Computed values

Calculations on BaPoO3 (space group R3c) with HSE06 yield a theoretical energy band gap of 2.93 eV. Experiment gives Mg3As2 (Ia-3) a band gap of 2.6 eV (cubic). With DD-RSH-CAM with spin-orbit coupling, we obtain for alpha-Mg3As2 a theoretical energy band gap of 2.22 eV. With r2SCAN+rVV10, we obtain for GaNbMoO7 (space group Pc) a theoretical energy band gap of 2.14 eV. With HSE06, we obtain for Ra2SiO4 (space group Pnma) a theoretical energy band gap of 5.73 eV. Calculations on Cs4Pb2CoMnF12 (space group C2) with HSE06 yield a theoretical energy band gap of 4.64 eV. Calculations on Ga2RuO6 (space group P21/c) with r2SCAN yield a theoretical energy band gap of 0.18 eV. Calculations on ThPH (space group P63/mmc) with LDA yield a theoretical energy band gap of 0.44 eV. With r2SCAN+U+rVV10, we obtain for CoMoF7 (space group P-1) a theoretical energy band gap of 1.44 eV.